Formula & Symmetry & Case & Functional & Remark & Result \\
\hline
TaAu3 & I4/mmm & - & DFT (LDA) & - & calculated band gap 0.0 eV \\
orthorhombic Pd3PtMg2 & Cmmm & +2.25% biaxial strain in the (001) plane & r2SCAN+SOC & - & volume per atom 16 Å^3/atom \\
rhombohedral Hg7Se6Te & R3m & at 0.5 GPa & DFT-r2SCAN & - & volume strain εV -1.009 % \\
orthorhombic lithium hydrogen sulfide & Pmc21 & - & DFT-HSE06 & - & calculated smallest valence-to-conduction band gap at the same k-point 4.677 eV; hole effective mass (harmonic mean over directions) 0.925 mₑ \\
AgNaZn3O4 & Cm & - & MACE-MPA-0 (machine-learned potential) & - & formation energy per atom -1.2 eV per atom \\
orthorhombic Co2Cr & Cmcm & -1% biaxial strain in the (001) plane & DFT-PBEsol & - & electronic DOS in a window of about ±0.2 eV centered on the Fermi energy 1.105 states/eV per atom; strain energy 3.959 meV per atom; mean in-plane stress σ∥ (positive = tensile) -6.464 GPa \\
orthorhombic yttrium chromite & - & +1.6% uniaxial strain along [100] & DFT-HSE06 & not the ground state & net spin moment 0.6 μB/atom \\
Bi2Sb2STe5 & P2/m & - & r2SCAN+D3(BJ) & - & electron band mass 0.12 mₑ \\
cubic AlRuCrHf & F-43m & - & DFT-PBEsol & - & incompressibility 179 GPa \\
tetragonal CoTi2 & I4/mmm & -1.2% uniaxial strain along [110] & r2SCAN-L & - & net spin moment 0.1 μB/atom \\
monoclinic IrFeNb4Ta2 & Pm & - & DFT-PBEsol & - & electronic DOS in a window of about ±0.2 eV centered on the Fermi energy 0.654 states/eV per atom \\
rhombohedral IrPbF6 & R-3 & - & SevenNet-l3i5 (machine-learned potential) & doubtful: it relaxed to a cell whose proportions differ from the given one's by over 8% & formation energy per atom -1.9 eV per atom \\
orthorhombic Al6Zn6ScY2 & Fmmm & +2.4% uniaxial strain along [001], other dimensions held & PET-OMat-S (machine-learned potential) & - & strain energy 4.284 meV per atom; uniaxial stress (tension positive) 3.050 GPa \\
monoclinic CsH3Zn2S2O10 & C2/m & - & HLE17 & - & electron band mass 0.61 mₑ \\
monoclinic C6H4BrNO & P21 & at 8 GPa & r2SCAN+D3(BJ) & - & hole effective mass (harmonic mean over directions) 2.155 mₑ \\
cubic AuFe4Mo & F-43m & +2% biaxial strain in the (001) plane & DFT-PBEsol & doubtful & density 11.43 g/cm³; average nearest-neighbor distance 2.472 Å; shortest Au–neighbor distance in the first coordination shell 2.733 Å; longest Au–neighbour distance in the first coordination sphere 2.900 Å; strain along the (001) plane normal -1.786 % \\